Fe₄LaLi₂As₄ [I4/mmm, tetragonal], double counting: fixed, bands: r2scan, kelvin: 600 by r2SCAN+DMFT at 600 K with a fixed double counting => magnetic-ion contribution to the states at the poorer edge of the DMFT gap (0 if there is no gap or a wide band sets it) 0.00 %
VMn₂S₄ [P2₁/m, monoclinic] by r2SCAN+rVV10 => formation enthalpy -1.08 eV/atom